Simulation summary

We ran r²SCAN+rVV10 on the Co interstitial (Co_i) in monoclinic As2Se3 (remark: a lower state may be missing) and found that its local magnetic moment on the Co atom in charge state -2, within its PAW sphere is 0.75 μ_B. When a perovskite cell of 8 SrZrO3 units with 2 of its zirconium atoms replaced by tin (one special quasirandom structure, stress-free, space group P21/m) is calculated with r²SCAN+rVV10 (remark: not checked against measurements), the mean Sr–X distance (X = bonded atom) is 2.678 angstrom, the shortest bond distance involving strontium is 2.494 angstrom, the effective coordination number (ECN) of strontium is 8, the maximum Sr displacement from the ideal position is 0.19 angstrom, the mean Sn–X distance (X = bonded atom) is 2.067 angstrom and the shortest bond distance involving tin is 2.060 angstrom. When the gas-phase protolysis RuCl2(CO)3 + HCOOH → Ru(HCOO)Cl(CO)3 + HCl is calculated with PW6B95-D3(BJ)//ωB97X-D3(BJ) (remark: the same calculation in ωB97M-V missed its lab check on activation energies), the ΔH‡ (298 K, singlet path, vs. separated reactants) is -30.1 kJ/mol. When Hf(NMe2)4 adsorbed on GaAs(100)-(2×2), ending in As dimers with one H each (coverage 0.78 per nm², intact) is calculated with rev-vdW-DF2//r²SCAN+rVV10 (remark: not checked against measurements), the adsorption energy (negative if bound) is -0.73 eV. We ran DD-PBE0 on HSE06 geometries on Ir at the Si position (Ir_Si) in 3C-SiC (3C polytype, charge 0, spin 1/2, about Cs symmetry, nucleus: Ir with 4 C at 1.99 to 2.00 Å, part of the defect and with the most spin) (remark: transition-metal guests' couplings missed their lab check; probably depends on the cell's size; much of the isotropic part may be the PAW potential's error; the PAW potential made test molecules' isotropic parts too large; the orbital term is left out, and may be large; the isotropic part lacks core polarization) and found that its isotropic ¹⁹³Ir hyperfine coupling a is -15.9 MHz. We ran r²SCAN on r²SCAN+rVV10 geometries on a Mo atom (bonded to 2 O and 2 Cl, and to O of the surface) of intact adsorbed MoO2Cl2 on AlN(0001) with OH (θ = 3/4) and H2O (θ = 1/4) coadsorbed on separate top-layer Al atoms (adsorbed at an areal density of 1.00/nm²) (remark: the slab has an unscreened polarization field; the surface is metastable, as it has a lower form) and found that its Bader charge on Mo in the ground state is 2.54 e. We ran PBEsol on 6-atom Mg cluster on the Ru(0001) surface (best structure from the search, no reaction with the substrate) (remark: the same calculation in r2SCAN+rVV10 missed its lab check) and found that its binding energy per atom relative to isolated adatoms (positive = bound) is -0.13 eV, its energy required to detach a single atom from the cluster onto the bare surface as an isolated adatom is -0.14 eV, its formation energy per atom relative to the bulk metal is -0.75 eV, its average binding energy per atom of the supported cluster, free-atom reference (positive = bound) is 2.47 eV, its fragmentation energy into adsorbed clusters of 4 and 2 atoms is -0.17 eV and its fragmentation energy into adsorbed clusters of 3 and 3 atoms is -0.18 eV. We ran r²SCAN with semicore states on an In atom (bonded to 5 O at 2.04 to 2.30 Å) in amorphous In-Ga-O with In:Ga = 3:1 (pristine, quenched model 8) (remark: such values missed their lab check, which had only other elements; a learned potential made the glass) and found that its nuclear quadrupole interaction constant C_Q(¹¹⁵In) is -342 MHz. We ran r²SCAN with semicore states on a Ga atom (bonded to 4 O at 1.83 to 1.89 Å) in amorphous Ga-Zn-O with Ga:Zn = 1:1 (pristine, quenched model 5) (remark: such values missed their lab check; a learned potential made the glass) and found that its ⁷¹Ga quadrupole coupling C_Q (eQV_zz/h) is 24.6 MHz. When the ligand transfer F* + Al(CH3)3 → CH3* + AlF(CH3)2, which hands CH3 to a top Hf atom (originally bonded to 5 F and 3 O; already with 1 CH3 in place of as many F) on fluorinated monoclinic HfO2(-111) surface at a F coverage of 18.3 nm⁻² (periodic surface cell, 1.31 nm² in area) is calculated with transition-state theory on HSE06-D3(BJ)//r²SCAN+rVV10 (remark: r2SCAN+rVV10 missed its lab check on barriers; a higher saddle may lie on the way; a surface atom is also pulled from its site; the products lie above the transition state; the starting surface has a lower form; the surface is metastable, as it has a lower form), the log10 of the reaction rate per free site (s⁻¹) from the gas at 1 Torr and 150 °C is -1.0, the log10 of the reaction rate per free site (s⁻¹) from the gas at 1 Torr and 250 °C is -1.0, the log10 of the reaction rate per free site (s⁻¹) from the gas at 1 Torr and 350 °C is -1.0, the log10 k_ads→TS (s⁻¹) at 150 °C, adsorbed state as reactant is 1.3, the log10 k_ads→TS (s⁻¹) at 250 °C, adsorbed state as reactant is 3.2 and the log10 k_ads→TS (s⁻¹) at 350 °C, adsorbed state as reactant is 4.5. When the band of the C-H stretch of CH3 bonded to C (one mode per cell) at the reacting site before the step (O)2Hf(NEtMe)2* + H2O → (O)2Hf(NEtMe)(OH)* + HNEtMe (earlier: Hf(NEtMe)4 binds at O-H and loses NEtMe as HNEtMe, then the grafted group loses NEtMe as HNEtMe to another O-H) on amorphous SiO2 with a surface OH density of 4.1 nm⁻² (computational cell 1.5 nm² in area) is calculated with PBEsol (remark: not checked against measurements; one small patch, and a learned potential made the glass; rough, from few k-points), the integrated IR absorption intensity per cell, summed over both in-plane polarisations is 4.9 km/mol. We ran transition-state theory on CCSD(T)//PBE0-D3(BJ) on the gas-phase reaction RuHBr2 → RuBr + HBr (remark: not checked against measurements; the saddle lies below the separated products; spin-orbit coupling is treated only roughly; the program warned about an electronic state) and found that its log10 of the high-pressure-limit rate constant in s⁻¹ at 200 °C is -7.7, its log10 of the high-pressure-limit rate constant in s⁻¹ at 300 °C is -3.5 and its log10 of the high-pressure-limit rate constant in s⁻¹ at 400 °C is -0.6. When the decomposition of CH3OH* to CH2OH* + H* on the (321) surface of molybdenum precovered with ethylbenzene at 1.2 molecules per square nanometer (1.67 nm² cell, PhEt: ethylbenzene) is calculated with optB88-vdW//rev-vdW-DF2 (remark: the same calculation in rev-vdW-DF2 missed its lab check on clean surfaces' barriers), the activation barrier relative to the adsorbed reactant is 0.72 eV and the activation energy of the reverse reaction from the separately adsorbed products is 1.34 eV. We ran HSE06 on r²SCAN geometries on an In atom (bonded to 5 O; 3.38 Å from the defect) at an O vacancy (charge +2; the missing O was bonded to 4 In; nearest metals In at 2.3 Å, In at 2.5 Å, In at 2.6 Å, Zn at 3.2 Å and In at 3.4 Å) in amorphous indium gallium zinc oxide with an atomic ratio of In:Ga:Zn = 4:2:3 (remark: such values missed their lab check, which had only other elements; a learned potential made the glass; the sign means little, as η is near 1) and found that its nuclear quadrupole interaction constant C_Q(¹¹⁵In) is -378 MHz. When the reaction SiHOC(CH3)(CHC(CH3)(O))* → acac* + SiH* on Sc/Si-terminated ScSi(010) (axes c < a < b) (acac: acetylacetonate) is calculated with harmonic transition-state theory on rev-vdW-DF2 (remark: this method missed its lab check on barriers), the log10 of the forward rate coefficient in s⁻¹ at 200 °C is 9.5, the log10 of the forward rate coefficient in s⁻¹ at 300 °C is 10.1, the log10 of the forward rate coefficient in s⁻¹ at 400 °C is 10.6 and the log10(k_rev/s⁻¹) at 300 °C, per site at unit coverages is 3.3. We ran r²SCAN+rVV10 on a shorted metal-ferroelectric-metal structure of Pca2_1 HfO2(001) with C-terminated TiC(111) as top and bottom electrodes (8 cation planes thick, rock-salt TiC strained to fit the film, single domain, polarization counted from cubic fluorite, at the interface that the polarization points toward) (remark: not checked against measurements; an electrode reconstructed; an interface reacted; the film reconstructed here) and found that its distance along the interface normal from the film's last cations to the 1st electrode layer is 1.31 angstrom, its interface-plane rumpling on the electrode side is 0.96 angstrom, its σ_Bader (electrode half next to the interface) is -1.63 e/nm², its average atoms-in-molecules (AIM) charge q(O) of the film's outermost oxygen is -1.30 e and its height of the film's outermost O atom relative to its last cation plane is 1.87 angstrom.